Computed values

1. surface reaction NH3_ads → NH2_ads + H_ads on Mo(110) with 12.5 × 10¹⁴ cm⁻² of preadsorbed CO, slab cell with a surface area of 1.12 nm²: harmonic transition-state theory on RPBE//rev-vdW-DF2 (remark: the products may have a lower form, or attract) log10 of the backward rate constant in s⁻¹ (300 °C, per site at unit coverages) 6.0
2. P2* -> 2 P* on Si-terminated TaSi2(10-12): harmonic transition-state theory on r2SCAN+rVV10//rev-vdW-DF2 (remark: the same calculation in rev-vdW-DF2 missed its lab check on barriers) log10 of the backward rate constant in s⁻¹ (300 °C, per site at unit coverages) 5.6
3. the reaction NH3* + F* → NH2* + HF* on Ru(0001): harmonic transition-state theory on rev-vdW-DF2 (remark: this method missed its lab check on barriers) log10 of the backward rate constant in s⁻¹ (300 °C, per site at unit coverages) 10.2
4. reaction CH3CH2OH* + F* → CH3CH2O* + HF* on the Ir(111) surface: harmonic transition-state theory on r2SCAN+rVV10//rev-vdW-DF2 (remark: the same calculation in rev-vdW-DF2 missed its lab check on barriers) log10 of the backward rate constant in s⁻¹ (300 °C, per site at unit coverages) 12.6
5. N–O bond breaking in NO* to yield N* and O* on Si-terminated PtSi(011) (crystal axes b < a < c): harmonic transition-state theory on r2SCAN+rVV10//rev-vdW-DF2 (remark: the same calculation in rev-vdW-DF2 missed its lab check on barriers; the surface itself rearranges) log10 of the backward rate constant in s⁻¹ (300 °C, per site at unit coverages) -7.7
6. fragmentation of surface-bound SiF into adsorbed F and Si atoms on the Ni-terminated (100) facet of δ-Ni2Si (Miller indices for b < a < c): harmonic transition-state theory on r2SCAN+rVV10//rev-vdW-DF2 (remark: the same calculation in rev-vdW-DF2 missed its lab check on barriers; the surface itself rearranges) log10 of the backward rate constant in s⁻¹ (300 °C, per site at unit coverages) 8.2
7. surface reaction Si2H6(ad) → SiH3SiH2(ad) + H(ad) on the Si termination of C54-TiSi2(111) in the presence of 10.3 preadsorbed Cl atoms per nm², slab cell with a surface area of 1.36 nm²: harmonic transition-state theory on r2SCAN+rVV10//rev-vdW-DF2 (remark: the same calculation in rev-vdW-DF2 missed its lab check on clean surfaces' barriers; the surface itself rearranges; the layer rearranges into a lower form than its reference; an adsorbed state may be short-lived; the layer rearranges into a higher form than its reference, and a lower one may exist; the layer has a lower arrangement that the search missed; the barrier may be too high, as the path starts above the reactants' lowest state; counts from the reactant's rearranged layer; the top may be too high, as its layer is in a higher form than the reactant's; may include a further rebuilding of the surface) log10 of the backward rate constant in s⁻¹ (300 °C, per site at unit coverages) -4.4
8. reaction Cu(CH3)* + H* → Cu* + CH4* on Al-terminated θ-CuAl2(001): harmonic transition-state theory on r2SCAN+rVV10//rev-vdW-DF2 (remark: the same calculation in rev-vdW-DF2 missed its lab check on barriers; the surface itself rearranges; the saddle is only one stage's, and another may be higher; DFT didn't follow the whole path) log10 of the backward rate constant in s⁻¹ (300 °C, per site at unit coverages) 2.3
9. fragmentation of surface-bound Rh(CO)4 into surface-bound Rh(CO)3 and CO on the (111) face of rhodium initially covered by 4.0 CO/nm², slab cell with a surface area of 1.01 nm²: harmonic transition-state theory on optB88-vdW//rev-vdW-DF2 (remark: the same calculation in rev-vdW-DF2 missed its lab check on clean surfaces' barriers) log10 of the backward rate constant in s⁻¹ (300 °C, per site at unit coverages) 9.0
10. the reaction HCO* → CH* + O* on Si-terminated tetragonal MoSi2(112): harmonic transition-state theory on r2SCAN+rVV10//rev-vdW-DF2 (remark: the same calculation in rev-vdW-DF2 missed its lab check on barriers; the surface itself rearranges) log10 of the backward rate constant in s⁻¹ (300 °C, per site at unit coverages) -7.9
11. AlHCl(a) → AlCl(a) + H(a) on IrAl(110)-Al/Ir: harmonic transition-state theory on r2SCAN+rVV10//rev-vdW-DF2 (remark: the same calculation in rev-vdW-DF2 missed its lab check on barriers) log10 of the backward rate constant in s⁻¹ (300 °C, per site at unit coverages) 11.1
12. reaction Ti(NH3)CpCl2* → Ti(HCl)(NH2)CpCl* on N/Ti-terminated TiN(100): harmonic transition-state theory on optB88-vdW//rev-vdW-DF2 (remark: the same calculation in rev-vdW-DF2 missed its lab check on barriers; close to its periodic image, so may depend on the cell's size; only an estimate, as no saddle converged) log10 of the backward rate constant in s⁻¹ (300 °C) 1.5
13. formation of Ta(HCl)(NH)Cl3* from Ta(NH2)Cl4* on the N-terminated (10-11) facet of ε-phase TaN: harmonic transition-state theory on optB88-vdW//rev-vdW-DF2 (remark: the same calculation in rev-vdW-DF2 missed its lab check on barriers; the barrier may be far too high, as the path may not begin at the reactant's lowest pose) log10 of the backward rate constant in s⁻¹ (300 °C) 9.6
14. SiH3I(a) → SiH2I(a) + H(a) on Ti5Si3(0001)-Si/Ti: harmonic transition-state theory on optB88-vdW//rev-vdW-DF2 (remark: the same calculation in rev-vdW-DF2 missed its lab check on barriers; the program warned about an electronic state; the barrier may be too low, as DFT didn't follow the whole path; it probably has a faster way to split) log10 of the backward rate constant in s⁻¹ (300 °C, per site at unit coverages) 0.9, log10 of the reaction probability per collision from the gas (300 °C) 0.0
15. elementary reaction *Al(Me-amd)(C2H5)2 → *Al(Me-amd)(C2H5) + *C2H5 on RhAl(110) (Al/Rh termination), Me-amd: N,N'-dimethylacetamidinate: harmonic transition-state theory on RPBE//rev-vdW-DF2 log10 of the backward rate constant in s⁻¹ (300 °C, per site at unit coverages) 5.2, log10 of the reaction probability per collision from the gas (300 °C) -12.2
16. decomposition of adsorbed CNH to adsorbed NH and adsorbed atomic carbon on Ni/Si-terminated NiSi(111): harmonic transition-state theory on rev-vdW-DF2 (remark: this method missed its lab check on barriers; the surface itself rearranges) log10 of the backward rate constant in s⁻¹ (300 °C, per site at unit coverages) -2.7
17. H2O(ad) + O(ad) → 2 OH(ad) on (111)-oriented Cu: harmonic transition-state theory on r2SCAN+rVV10//rev-vdW-DF2 (remark: the same calculation in rev-vdW-DF2 missed its lab check on barriers) log10 of the backward rate constant in s⁻¹ (300 °C, per site at unit coverages) 7.5
18. *SiF2I2 → *SiFI2 + *F on t-WSi2(112) (tetragonal phase, Si-terminated): harmonic transition-state theory on r2SCAN+rVV10//rev-vdW-DF2 (remark: the same calculation in rev-vdW-DF2 missed its lab check on barriers; the surface itself rearranges; a lower path, on which other bonds change too, may exist) log10 of the backward rate constant in s⁻¹ (300 °C, per site at unit coverages) -8.6
19. reaction Zn(iPr-amd)(C2H5)* → Zn(C2H5)* + iPr-amd* on Co(0001), iPr-amd: N,N'-diisopropylacetamidinate: harmonic transition-state theory on RPBE//rev-vdW-DF2 log10 of the backward rate constant in s⁻¹ (300 °C, per site at unit coverages) 2.2, log10 of the reaction probability per collision from the gas (300 °C) -16.3
20. splitting of surface-bound CCCC into 2 surface-bound C2 fragments on the ruthenium/silicon-terminated (110) face of CsCl-type RuSi: harmonic transition-state theory on rev-vdW-DF2 (remark: this method missed its lab check on barriers) log10 of the backward rate constant in s⁻¹ (300 °C, per site at unit coverages) 5.1
21. surface reaction Mo(NH3)Br(ads) → Mo(NH2)Br(ads) + H(ads) on the Mo/N-terminated (001) plane of β-Mo2N: harmonic transition-state theory on RPBE//rev-vdW-DF2 (remark: the program warned about an electronic state) log10 of the backward rate constant in s⁻¹ (300 °C, per site at unit coverages) -1.6
22. SiH2I2(ads) → SiHI2(ads) + H(ads) on Si-terminated NbSi2(10-12): harmonic transition-state theory on rev-vdW-DF2 (remark: this method missed its lab check on barriers; it probably has a faster way to split; no saddle, as the path falls straight to the products; further bonds break past the saddle) log10 of the backward rate constant in s⁻¹ (300 °C, per site at unit coverages) 10.2, log10 of the reaction probability per collision from the gas (300 °C) 0.0
23. Cl-transfer step from adsorbed Al(CH3)Cl to the W(110) surface, Al(CH3)Cl* → Al(CH3)* + Cl*: harmonic transition-state theory on optB88-vdW//rev-vdW-DF2 (remark: the same calculation in rev-vdW-DF2 missed its lab check on barriers) log10 of the backward rate constant in s⁻¹ (300 °C, per site at unit coverages) 9.3
24. surface reaction TiBr4* + AlH2* → AlH2Br* + TiBr3* on the Al-terminated γ-TiAl(110) surface: harmonic transition-state theory on optB88-vdW//rev-vdW-DF2 (remark: the same calculation in rev-vdW-DF2 missed its lab check on barriers; a bond is so stretched that an adsorbate may be little more than its pieces) log10 of the backward rate constant in s⁻¹ (300 °C, per site at unit coverages) 8.9
25. Ru(PF3)3* dissociation to Ru(PF3)2* + PF3* on RuAl(100)-Al: harmonic transition-state theory on optB88-vdW//rev-vdW-DF2 (remark: the same calculation in rev-vdW-DF2 missed its lab check on barriers; an adsorbate has partly split; the barrier may be too low, as DFT didn't follow the whole path) log10 of the backward rate constant in s⁻¹ (300 °C, per site at unit coverages) -0.4
26. conversion of NiCl2* + Al* to AlCl* + NiCl* over NiAl(110) with a mixed Al–Ni termination: harmonic transition-state theory on rev-vdW-DF2 (remark: this method missed its lab check on barriers; a lower minimum than the products' lies just after the saddle) log10 of the backward rate constant in s⁻¹ (300 °C, per site at unit coverages) 3.5
27. the reaction Co(CH3CH(CH2)CH3)Cl* → Co(CH3C(CH2)CH3)Cl* + H* on Al/Co-terminated CoAl(110): harmonic transition-state theory on RPBE//rev-vdW-DF2 (remark: the barrier may be too low, as DFT didn't follow the whole path; the saddle is mainly another motion than the bond's breaking) log10 of the backward rate constant in s⁻¹ (300 °C, per site at unit coverages) 3.6
28. Ta(CH3)4Cl* + H* → Ta(CH3)3Cl* + CH4* on Al-terminated Al3Ta(110): harmonic transition-state theory on RPBE//rev-vdW-DF2 (remark: a lower path, on which other bonds change too, may exist) log10 of the backward rate constant in s⁻¹ (300 °C, per site at unit coverages) -9.9
29. formation of 2 CH3* from adsorbed C2H6 on the Si-terminated (011) facet of IrSi (axis lengths c > a > b): harmonic transition-state theory on RPBE//rev-vdW-DF2 log10 of the backward rate constant in s⁻¹ (300 °C, per site at unit coverages) -11.8, log10 of the reaction probability per collision from the gas (300 °C) -20.4
30. SiH3Cl(ads) → SiH3(ads) + Cl(ads) on Si-terminated NiSi2(111): harmonic transition-state theory on RPBE//rev-vdW-DF2 log10 of the backward rate constant in s⁻¹ (300 °C, per site at unit coverages) -1.5, log10 of the reaction probability per collision from the gas (300 °C) -11.6